Calculated properties

r2SCAN+U predicts that a (311̄)-oriented monoclinic Ca₂Mn₃O₈ surface (space group C2/m) has a surface energy per unit area of 1.02 J m⁻².

r2SCAN predicts that a (100)-oriented tetragonal As₂NiU surface (space group P4/nmm) has a surface energy per unit area of 1.24 J m⁻².

r2SCAN predicts that a (001)-oriented monoclinic CNbTi₂ surface (space group C2/m) has a surface energy per unit area of 2.22 J m⁻².

r2SCAN+rVV10 predicts that a (120)-oriented orthorhombic CdMg₃Se₄ surface (space group Pmn2₁) has a surface energy per unit area of 0.55 J m⁻².

r2SCAN gives a (0001)-oriented hexagonal InN₃Zr₄ surface (space group P6₃/mmc) a surface energy per unit area of 1.88 J m⁻².

r2SCAN+rVV10 gives a (100)-oriented wurtzite-derived Mg₂N₃P surface a surface energy per unit area of 1.68 J m⁻².

r2SCAN gives a (121)-oriented tetragonal IrZr₄ surface (space group I4/m) a surface energy per unit area of 1.62 J m⁻².

r2SCAN predicts that the (010) surface of Ti5ON4 (space group Immm) has a surface energy per unit area of 1.39 J m⁻².

r2SCAN predicts that the (10-14) surface of K4Ta3NbO12 (space group R-3m) (remark: may be polar) has a surface energy per unit area of 1.18 J m⁻².

r2SCAN predicts that a (111)-oriented tetragonal Al₁₆Pt₃Sc₄ surface (space group P4/mmm) has a surface energy per unit area of 1.38 J m⁻².

r2SCAN predicts that a (301)-oriented tetragonal Fe₈Ga surface (space group I4/mmm) has a surface energy per unit area of 2.26 J m⁻².

r2SCAN predicts that the (310) surface of MnFeCo2 (space group P4/mmm) has a surface energy per unit area of 2.72 J m⁻².